| Compound | Symmetry | System | Functional | Result |
|---|---|---|---|---|
| intermetallic Sr3Ag3Au2 | Cmcm | gold-197 Mössbauer spectra | r2SCAN meta-GGA | quadrupole splitting (Au) 1.68 mm/s; field gradient Vzz (Au) 15.8 ×10²¹ V/m²; field gradient's asymmetry (Au) 0.14 |
| sodium platinum iridium selenide (Na2PtIr2Se6) | C2/m | iridium-193 Mössbauer spectra | r2SCAN meta-GGA | quadrupole splitting (Ir) 1.61 mm/s; field gradient Vzz (Ir) 10.3 ×10²¹ V/m²; field gradient's asymmetry (Ir) 0.24 |
| europium iridium boride (EuIr2B2) | Fddd | iridium-193 Mössbauer spectra | r2SCAN meta-GGA | quadrupole splitting (Ir) 4.64 mm/s; field gradient Vzz (Ir) 29.9 ×10²¹ V/m²; field gradient's asymmetry (Ir) 0.16 |
| intermetallic La2RhIr3 | R-3m | iridium-193 Mössbauer spectra | r2SCAN meta-GGA | quadrupole splitting (Ir) -3.88 mm/s; field gradient Vzz (Ir) -25.1 ×10²¹ V/m²; field gradient's asymmetry (Ir) 0.13 |
| scandium nickel iridium silicide (ScNiIrSi2) | I-4m2 | iridium-193 Mössbauer spectra | r2SCAN meta-GGA | quadrupole splitting (Ir) -0.57 mm/s; field gradient Vzz (Ir) -3.72 ×10²¹ V/m²; field gradient's asymmetry (Ir) 0.07 |
| intermetallic Ba2Au2In | C2/c | gold-197 Mössbauer spectra | r2SCAN meta-GGA | quadrupole splitting (Au) 3.64 mm/s; field gradient Vzz (Au) 34.0 ×10²¹ V/m²; field gradient's asymmetry (Au) 0.26 |
| cesium sodium gold fluoride (Cs2NaAu3F12) | R-3 | gold-197 Mössbauer spectra | r2SCAN meta-GGA | quadrupole splitting (Au) -1.94 mm/s; field gradient Vzz (Au) -18.3 ×10²¹ V/m²; field gradient's asymmetry (Au) 0.10 |
| scandium gold sulfide (Sc7Au2S2) | Imm2 | gold-197 Mössbauer spectra | r2SCAN meta-GGA | quadrupole splitting (Au) 2.83 mm/s; field gradient Vzz (Au) 24.3 ×10²¹ V/m²; field gradient's asymmetry (Au) 0.79 |
| Mg3IrPt2In3 | P-62m | 193Ir Mössbauer spectrum | r2SCAN meta-GGA | quadrupole splitting (Ir) 3.12 mm/s; field gradient Vzz (Ir) 20.2 ×10²¹ V/m²; field gradient's asymmetry (Ir) 0.00 |
| FeAu2CrS4 | P-3m1 | 197Au Mössbauer spectrum | r2SCAN meta-GGA | quadrupole splitting (Au) -4.83 mm/s; field gradient Vzz (Au) -45.5 ×10²¹ V/m²; field gradient's asymmetry (Au) 0.01 |
| SrMg2Au2In | P-3m1 | 197Au Mössbauer spectrum | r2SCAN meta-GGA | quadrupole splitting (Au) 0.81 mm/s; field gradient Vzz (Au) 7.66 ×10²¹ V/m²; field gradient's asymmetry (Au) 0.00 |
| intermetallic Zr3Ni2AuZn3 | P-62m | gold-197 Mössbauer spectra | r2SCAN meta-GGA | quadrupole splitting (Au) 1.78 mm/s; field gradient Vzz (Au) 16.8 ×10²¹ V/m²; field gradient's asymmetry (Au) 0.00 |
| barium calcium iridium nitride (BaCaIr2N2) | P-4m2 | iridium-193 Mössbauer spectra | r2SCAN meta-GGA | quadrupole splitting (Ir) -8.42 mm/s; field gradient Vzz (Ir) -54.6 ×10²¹ V/m²; field gradient's asymmetry (Ir) 0.05 |
| zirconium gold aluminum nitride (Zr4AuAlN2) | P-6m2 | gold-197 Mössbauer spectra | r2SCAN meta-GGA | quadrupole splitting (Au) -5.43 mm/s; field gradient Vzz (Au) -51.2 ×10²¹ V/m²; field gradient's asymmetry (Au) 0.00 |
| yttrium iridium carbide (YIrC) | P42/mmc | iridium-193 Mössbauer spectra | r2SCAN meta-GGA | quadrupole splitting (Ir) -11.44 mm/s; field gradient Vzz (Ir) -73.9 ×10²¹ V/m²; field gradient's asymmetry (Ir) 0.15 |
| rubidium gold fluoride (Rb2AuF6) | C2/m | gold-197 Mössbauer spectra | r2SCAN meta-GGA | quadrupole splitting (Au) -2.74 mm/s; field gradient Vzz (Au) -25.8 ×10²¹ V/m²; field gradient's asymmetry (Au) 0.08 |